rev-vdW-DF2 predicts that CuNbS3 (P21/m) has a spectral reflectance at 589 nm of 45.57 %, a real refractive index (589 nm) of 4.277, an optical constant k at λ = 589 nm of 1.894, a real refractive index (193 nm) of 1.691 and an optical constant k at λ = 193 nm of 2.093.
GGA-PBEsol predicts that Al2As3In2N (#65) has a spectral reflectance at 589 nm of 49.95 %, a real refractive index (589 nm) of 3.645, a real refractive index (193 nm) of 0.994 and an optical constant k at λ = 193 nm of 2.472.
r2SCAN meta-GGA predicts that Cu5PdV2 (#115) has a spectral reflectance at 589 nm of 50.94 %, a real refractive index (589 nm) of 3.902, an optical constant k at λ = 589 nm of 2.789, a real refractive index (193 nm) of 1.585 and an optical constant k at λ = 193 nm of 1.641.
OFR2 predicts that rutile-type O2Ru (+4.5% shear strain between [100] and [001]) has a spectral reflectance at 589 nm of 40.90 %, a real refractive index (589 nm) of 0.660, an optical constant k at λ = 589 nm of 1.308, a real refractive index (193 nm) of 2.235 and an optical constant k at λ = 193 nm of 1.311.
GGA-PBEsol predicts that CoB (Pnma) has a spectral reflectance at 589 nm of 61.87 %, a real refractive index (589 nm) of 2.879 and a real refractive index (193 nm) of 2.130.
r2SCAN meta-GGA gives AsBi2Ga5Sb2 (#119) a spectral reflectance at 589 nm of 42.07 %, a real refractive index (589 nm) of 3.706, an optical constant k at λ = 589 nm of 1.856, a real refractive index (193 nm) of 0.859 and an optical constant k at λ = 193 nm of 2.266.
Experimentally, GeSe (Pnma) has a refractive index of 4.25 (at 589 nm). rev-vdW-DF2 gives GeSe (#51) a spectral reflectance at 589 nm of 26.15 %, a real refractive index (589 nm) of 3.013, an optical constant k at λ = 589 nm of 0.463, a real refractive index (193 nm) of 1.186 and an optical constant k at λ = 193 nm of 2.067.
r2SCAN meta-GGA predicts that AsCr (#109) (on the lattice of VAs) has a spectral reflectance at 589 nm of 47.63 %, a real refractive index (193 nm) of 1.706 and an optical constant k at λ = 193 nm of 2.658.
TASK predicts that Mn3O6Te (#148) has a spectral reflectance at 589 nm of 10.00 %, a real refractive index (589 nm) of 1.925, an optical constant k at λ = 589 nm of 0.018, a real refractive index (193 nm) of 2.053 and an optical constant k at λ = 193 nm of 0.310.
MS2 predicts that BeHg3SeTe3 (Amm2) has a spectral reflectance at 589 nm of 37.48 %, a real refractive index (589 nm) of 3.612, an optical constant k at λ = 589 nm of 1.356, a real refractive index (193 nm) of 1.599 and an optical constant k at λ = 193 nm of 2.213.
r2SCAN meta-GGA predicts that Cr3Ni (#223) (+0.5% biaxial strain in the (001) plane) has a spectral reflectance at 589 nm of 71.21 %, a real refractive index (589 nm) of 3.473, an optical constant k at λ = 589 nm of 5.315, a real refractive index (193 nm) of 0.836 and an optical constant k at λ = 193 nm of 2.401.
rSCAN predicts that Mg5Lu (P4/mmm) has a spectral reflectance at 589 nm of 76.94 %, a real refractive index (589 nm) of 1.966, an optical constant k at λ = 589 nm of 5.030, a real refractive index (193 nm) of 0.340 and an optical constant k at λ = 193 nm of 1.457.